* reaction SiH2I2* → SiH2I* + I* on Si-terminated MnP-type RhSi(011) (axes b < a < c) precovered with 12.6 Si per nm², 1.58 nm² surface supercell: RPBE//rev-vdW-DF2 (remark: not checked against measurements; the search may have missed a lower arrangement of the layer) reaction energy at infinite separation of the adsorbed species -1.01 eV
* free-standing Hf0.5Zr0.5O2 slab (parent phase: monoclinic P21/c, orientation: (001), cation layers: 6), Hf and Zr in alternate planes, 2×1 cell, bare, doped with 1 Y for Hf and 1 interstitial H per 53 Å² cell, dopants in the outermost cation layer at the face with the lower vacuum level before doping: r2SCAN+rVV10 (remark: this method missed its lab check) segregation energy relative to the middle of the film (negative = favorable) -1.704 eV per Y
* Σ3 (111) symmetric tilt grain boundary about the [1-10] axis in CsCl-type RuAl, with Ni substituting for Al, boundary loaded with 6.49 solute atoms per nm²: LDA + Landauer transport (remark: the same calculation in r2SCAN missed its lab check on pure metals' clean boundaries; the functionals differ widely on the added resistance; the functionals differ on the solute's moment; may not be converged; its magnetic state is unsure) RA_doped − RA_clean 0.25 fΩ m², specific resistance (resistance × area) 1.74 fΩ m², average electron reflection coefficient 70.7 %, conductance per area from the Landauer formula 0.4065 ×10¹⁵ S/m²
* wurtzite GaN [No. 186], (V_{N}–Sn_{Ga}) defect complex, charge +1, spin 1/2, about C1 symmetry, nucleus: Ga with 3 N at 1.90 to 1.93 Å, 3.24 Å from the atom with the most spin: PBEsol on HSE06 geometries (remark: the isotropic part lacks core polarization) A_iso(⁶⁹Ga) 394 MHz, dipolar hyperfine coupling T(⁶⁹Ga) (A∥ = A_iso + 2T) 25.6 MHz
* TiN(111) surface with every next-layer N site occupied by NH, reaction N-H* + MgCp2 → N-Mg(C5H5)* + CpH (first ligand exchange), surface cell area 0.93 nm²: rev-vdW-DF2//r2SCAN+rVV10 (remark: not checked against measurements) pre-reaction adsorption energy, negative when bound -0.46 eV, E(separated products) − E(separated reactants) -0.68 eV, reaction energy to the adsorbed product state, referenced to the separated reactants, before desorption -1.08 eV, energy required to desorb the gaseous product 0.41 eV
* adsorbate-free Ru(0001), band of the symmetric Ru-N stretch of NH2 bonded to two Ru (one mode per cell) at the reacting site after the step NH3 → NH2* + H* (NH3 dissociates at a bond to H), 1.0 nm² supercell: rev-vdW-DF2 (remark: such values missed their lab check in r2SCAN+rVV10; the product may have lower forms) wave number (harmonic) 506 1/cm
* (110) surface of CuCl, reaction Cu(NH3)2* + Cl* → Cu vacancy + CuCl(NH3)2(g) at a top Cu atom (originally bonded to 3 Cl), surface unit cell of 1.60 nm²: ωB97M-V//r2SCAN+rVV10 (remark: not checked against measurements; a state is an ion pair, not a neutral adsorbed molecule; the whole slab distorted, so it may not be the real surface) desorption energy of the etching product 2.48 eV
* SiH adsorbed on Rh(100): optB88-vdW//rev-vdW-DF2 (remark: the same calculation in rev-vdW-DF2 missed its lab check) ΔE_f [SiH4(g)/H2(g) reference] -2.40 eV